Simulation summary

PBE+U predicts that Ag4Cr2O5 in Fddd, No. 70 has a net moment of 0.0 μB per atom.

PBEsol gives CrPbO4 in Cmmm, No. 65 (with the lattice vectors of CrSnO4) a net moment of 0.3 μB per atom.

rSCAN predicts that Fe2Co21B6 in Fm-3m, No. 225 has a net moment of 1.2 μB per atom.

PBEsol predicts that CoPt2RuSi4 in Pm, No. 6 (at a pressure of 1.5 GPa) has a net moment of 0.0 μB per atom.

r2SCAN gives CuCrS2 in R-3m, No. 166 a net moment of 0.0 μB per atom.

PBE predicts that ErAgOS in I-4m2, No. 119 has a net moment of 0.7 μB per atom.

PBEsol gives γ′-Fe4N in Pm-3m (spins ferromagnetic) a net moment of 2.0 μB per atom. As measured, Fe4N (γ' perovskite-type, Pm-3m) has a saturation moment per atom of 1.74 μB (powder, 80 K, saturation magnetization).

PBE predicts that awaruite (Ni3Fe) has a net moment of 1.2 μB per atom. Measurements on Ni3Fe (Pm-3m) find a saturation moment per atom of 1.22 μB (single crystal, 300 K, atomically ordered, volume magnetization).